Simulation summary

Calculations on the I-transfer step from adsorbed CH3CH2I to the Mo(110) surface, CH3CH2I* → C2H5* + I* with RPBE//rev-vdW-DF2 (remark: not checked against measurements) yield a reaction energy with each species adsorbed separately of -1.69 eV.

With optB88-vdW//r²SCAN+rVV10, we obtain for the reaction [C4H10O3P]* + Mo(CO)6 → [C4H10O3P]Mo(CO)5* + CO at a full inhibitor layer of butylphosphonic acid (bound by BuPO3H2 → PC4H10O3* + ½ H2; 5.4 per nm²), less one molecule per cell, on W (110), bare (1.48 nm² cell) (remark: not checked against measurements; the reference layer relaxed to a lower form; the separated products may be too high) an E(separated products) − E(separated reactants) of 1.43 eV.

Calculations on the surface step CCCCHO* + O* → CCCCO* + OH* on the (10-11) face of ruthenium with rev-vdW-DF2 (remark: not checked against measurements) yield a reaction energy with each species adsorbed separately of 0.73 eV.

Calculations on the reaction [C6H6N]* + MoOF4 → F* + [C6H6N]MoOF3 at a full inhibitor layer of aniline (bound by aniline + OH* → C6H6N* + H2O; 4.5 per nm²) on amorphous Al2O3 with 7.2 OH per nm² (1.11 nm² cell) with r²SCAN+rVV10 (remark: not checked against measurements; in the adsorbed product the ligand only bridges to the surface; one patch of a glass that a learned potential made; the slab has a lower form) yield an adsorbed-product state energy with respect to the isolated reactants of -0.89 eV.